Computed values

Task: estimate the hybrid DFT (HSE06) result for Zn3Hg3SSe5 (P3m1).
Answer: calculated E_gap 0.5 eV